Q: What does r2SCAN with spin–orbit coupling give for Chevrel-phase LuMo₆Se₈ (cell and coordinates from the r²SCAN meta-GGA)?
A: The average carrier speed at the Fermi level is 1.59 ×10⁵ m/s.

Q: What does GGA-PBEsol give for Al₅W [P6₃22] (cell and coordinates from the r²SCAN meta-GGA)?
A: The average carrier speed at the Fermi level is 7.72 ×10⁵ m/s.